Simulation summary

crystal & symmetry & system & functional & result \\
\hline
TeSe$_{3}$O$_{12}$ & P2, monoclinic & +3% shear strain between [001] and [010] & RS-DDH+SOC & theoretical band gap 3.4 eV \\
Ga$_{4}$P$_{3}$As & P3m1, trigonal & - & PBEsol & cell volume per atom 21 Å^3/atom \\